DFT results

In2Ga3PAs4 (Imm2), (100) surface, 8.2 Å film
functional: HSEsol
ionization potential: 5.43 eV